At the r²SCAN level, Fe3Au in Pm-3m shows an elastic constant C44 of 1.22 GPa, a largest spin moment on one atom of 3.046 μB, a Poisson's ratio (Hill average) of 0.494, a longitudinal speed of sound in a polycrystal of 3.760 km/s, a transverse speed of sound in a polycrystal of 0.408 km/s and an elastic Debye temperature of 58.29 K.
At the r²SCAN level, ThNi2 in Fd-3m shows a bulk modulus of 138 GPa.
At the MACE-MPA-0 (machine-learned potential) level, Zn2SSe in P3m1 shows a shear modulus (Hill average) of 28.90 GPa, a Young's modulus (Hill average) of 75.15 GPa, an elastic constant C11 of 102.2 GPa, an elastic constant C12 of 48.22 GPa, an elastic constant C13 of 35.01 GPa and an elastic constant C33 of 123.7 GPa.
According to GGA-PBE, Sn2PtS5Se in Cm (+3% biaxial strain in the (100) plane, other dimensions held) has a hole mass (harmonic mean over directions) of 0.492 m_e.